crystal; space group; method; structural energy difference relative to the R-3c form [meV per atom]
lithium niobate; C2/m, no. 12; DFT (PBE); 7.54